Calculated properties

- TiNi6Ge (P4/mmm, tetragonal): MS-B86bl DOS near E_F (about ±0.4 eV) 0.611 states/eV per atom